When tetragonal VRuIr2 [P4/mmm, No. 123] is calculated with r2SCAN meta-GGA, the resistivity times mean free path along worst axis is 7.95 ×10⁻¹⁶ Ω m².
When cubic Rb3ErF6 [Fm-3m, No. 225] is calculated with r²SCAN shifted to the HSE06 gap (remark: 4f levels left out), the refractive index at long wavelengths is 1.41, the electronic permittivity is 1.98, the refractive index at 589 nm is 1.41, the Abbe number is 94, the onset of direct absorption at 1 per μm is 7.92 eV and the theoretical onset above band gap is 0.05 eV.
We ran r²SCAN+rVV10 on MgGa2I8 [C2/m] and found that its energy of formation is -0.72 eV/atom.
We ran r2SCAN meta-GGA on orthorhombic Zr4CoCu3 [Pmm2, No. 25] and found that its states at the Fermi level per eV per atom of its element (Zr 4d) is 0.85, its states at the Fermi level per eV per atom of its element (Co 3d) is 0.33 and its states at the Fermi level per eV per atom of its element (Cu 3d) is 0.10.